Computed values

Q: What does DFT (PBEsol) give for KRbLi₂ZrTe₄ (space group No. 3)?
A: The average electron effective mass is 0.96 m_e.

Task: estimate the DFT (PBEsol) result for Cu₃SbS₄ (space group No. 215) (+2.4% [111] uniaxial strain, lateral dimensions fixed).
Answer: lowest optical phonon frequency at Γ (imaginary shown as negative) 73.96 cm⁻¹

Q: What does HSE06 hybrid DFT give for Mo2S3Te (space group P3m1)?
A: The density of states within about 0.2 eV of the Fermi energy is 0.199 states/eV per atom.

Q: What does LAK give for Nb₄N₅ (space group No. 87)?
A: The theoretical Eg is 0.00 eV.